DFT results

* Sb$_2$Se$_2$Te [R3m], substitutional lead on the antimony site (next to 6 Se), 1/14 substitution: LDA (remark: doubtful: it includes the strain energy of another functional's geometry) substitution energy -0.13 eV
* Ru$_2$Al$_3$ [I4/mmm], substitutional silicon on the ruthenium site, 1/10 substitution: LDA (remark: doubtful: it includes the strain energy of another functional's geometry) substitution energy 2.09 eV
* Ba2TiTaO6 [Fm-3m], W substituting for Ta, 1 in 4: r²SCAN+rVV10 (remark: doubtful) substitution energy 2.96 eV
* CrPt5 [Amm2], Ni substituting for Cr, 1 in 6: PET-OMat-S (machine-learned potential) substitution energy 0.65 eV
* InGa$_4$N$_5$ [Imm2], substitutional arsenic on the nitrogen site (next to 2 Ga and 2 In), 1/15 substitution: r²SCAN substitution energy 2.61 eV
* Mg$_3$Se$_2$Te [Cc], substitutional antimony on the tellurium site, 1/8 substitution: BEEF-vdW (remark: doubtful: it includes the strain energy of another functional's geometry) substitution energy 2.37 eV
* Mg$_2$CuAlSe$_4$ [I$\bar{4}$2m], substitutional zinc on the magnesium site, 1/8 substitution: GGA-PBEsol substitution energy 1.06 eV
* NbMo$_3$S$_2$Se$_6$ [P$\bar{6}$m2], substitutional tellurium on the selenium site (site 3 of 3), 1/18 substitution: rev-vdW-DF2 (remark: doubtful: it includes the strain energy of another functional's geometry) substitution energy 0.85 eV
* Rh3Ga4 [R-3m], Ir substituting for Rh (14-fold site), 1 in 12: r²SCAN substitution energy 0.61 eV
* Ta3Nb5As3P5 [P1], Bi substituting for P (next to 6 Nb), 1 in 10: HSE (remark: doubtful: it includes the strain energy of another functional's geometry) substitution energy 3.92 eV
* Ti5In3 [P63/mcm], Pb substituting for In, 1 in 12: MS0 (remark: doubtful: it includes the strain energy of another functional's geometry) substitution energy -0.21 eV
* Hf$_3$Rh$_2$In$_3$ [P31m], substitutional gallium on the indium site, 1/18 substitution: GGA-PBEsol substitution energy -0.19 eV
* SiO$_2$ (silica) [Cc], substitutional germanium on the silicon site (site 2 of 2), 1/16 substitution: HSE (remark: doubtful: it includes the strain energy of another functional's geometry) substitution energy 3.89 eV
* MoCoGa [F$\bar{4}$3m], substitutional iridium on the cobalt site, 1/8 substitution: PET-OMat-S (machine-learned potential) substitution energy -0.06 eV
* Mg2Rh3In [P4/mmm], Sn substituting for In, 1 in 4: r²SCAN+SOC substitution energy -0.35 eV
* Hf$_2$ZrTaS$_8$ [P2/m], substitutional bismuth on the hafnium site (site 1 of 2), 1/4 substitution: PET-OMAD-S (machine-learned potential) (remark: doubtful: it includes the strain energy of another functional's geometry) substitution energy 4.89 eV
* Rb$_2$K$_2$CdP$_2$ [R$\bar{3}$m], substitutional barium on the rubidium site, 1/8 substitution: HSE substitution energy -0.33 eV
* A15 Mo$_3$Pt [Pm$\bar{3}$n], substitutional lead on the platinum site, 1/8 substitution: HSE substitution energy 1.88 eV
* Hg$_3$Zn$_2$Te$_5$ [F222], substitutional arsenic on the tellurium site (site 2 of 3), 1/15 substitution: r²SCAN+D3(BJ) substitution energy 1.00 eV
* ScZrRh$_2$ [Fm$\bar{3}$m], substitutional niobium on the zirconium site, 1/8 substitution: r²SCAN+D3(BJ)-ATM+SOC substitution energy 1.42 eV
* MgCuSb [Pnma], substitutional tin on the antimony site, 1/16 substitution: PET-OMat-S (machine-learned potential) substitution energy 0.31 eV
* CaIrO3-type magnesium metasilicate, substitutional manganese on the silicon site, 1/6 substitution: GGA-PBEsol substitution energy 2.96 eV
* Sr2NiGe [R3m], Al substituting for Ge, 1 in 7: HSE substitution energy 0.89 eV
* InAlN2 [Cm], B substituting for Al (site 2 of 3), 1 in 8: HSE substitution energy 1.75 eV